First-principles data

CsGd2F7 (Cmmm) was studied in r2SCAN, where its mean spins with what they induce (Gd) equals 7 μB.
Tl3Cd2MnCl9 (P-3m1) was studied in r2SCAN+U+rVV10, where its mean spins with what they induce (Mn) equals 5 μB.
YMnInTe3 (Cmcm) was studied in r2SCAN, where its mean spins with what they induce (Mn) equals 4.87 μB.
Within r2SCAN+U, AgCoAsO4 (I-4) is found to have a mean spins with what they induce (Co) of 3 μB.
Within r2SCAN, NiCu3 (R-3m) is found to have a mean spins with what they induce (Ni) of 0.25 μB.
Within r2SCAN+U, PtCrTaO6 (P4_2nm) is found to have a mean spins with what they induce (Cr) of 3 μB.
Within r2SCAN+U, SrGeMoO5 (C2/c) is found to have a mean spins with what they induce (Mo) of 2 μB.
Pd4Pt4Au (I4/mmm) was studied in r2SCAN, where its mean spins with what they induce (Pd) equals 0.31 μB and its mean spins with what they induce (Pt) equals 0.40 μB.
Within r2SCAN, CoGaAlS4 (P4122) is found to have a mean spins with what they induce (Co) of 2.93 μB.
CaCoAgGe (P4/nmm) was studied in r2SCAN (remark: With all its spins parallel, the crystal lies 0.22 meV per spin above this order in r2SCAN, which is far less than in the model. So its spins don't follow the model, and none of these values can be relied on), where its mean spins with what they induce (Co) equals 0.23 μB.
Within r2SCAN, CaY12Ni6 (Im-3) is found to have a mean spins with what they induce (Ca) of 1.1 μB.
GdMoO4F (P21/c) was studied in r2SCAN, where its mean spins with what they induce (Gd) equals 7 μB.
NaPr2RuO6 (P2_1/c) was studied in r2SCAN, where its mean spins with what they induce (Ru) equals 3 μB.
Sr2CoRuO6 (C2/m) was studied in r2SCAN, where its mean spins with what they induce (Co) equals 3.71 μB and its mean spins with what they induce (Ru) equals 2.69 μB.
NaPdPtO4 (Imma) was studied in r2SCAN, where its mean spins with what they induce (Pd) equals 1 μB.
CoV2O6·2H2O (Pnma) was studied in r2SCAN+U, where its mean spins with what they induce (Co) equals 3 μB.